We ran DFT-PBEsol on HfZr2N (Immm) and found that its volume is 17.6 Å³ per atom.